Within DFT (r2SCAN), Mg2HgZnS4 (I-42m) is found to have a compression modulus of 63 GPa.
Within DD-r2SCANH with spin-orbit coupling, Ag4Bi2O5 (Pnna) is found to have a calculated electronic band gap of 3.03 eV.
the NaFeAlH6(0001) surface (P312) (no spin) was studied in DFT (r2SCAN) (remark: may be polar), where its E_surf equals 0.87 J/m2.
CaVO2 (R-3m) was studied in r2SCANh, where its net magnetic moment μ equals 0.00 μB/atom.